DFT results

compound	symmetry	theory	Reuss bulk modulus at 300 K by a learned potential [GPa]
Li2LaSe2I	No. 164	a learned potential, Reuss's bound at 300 K, on a structure that the potential relaxed and DFT didn't	31.2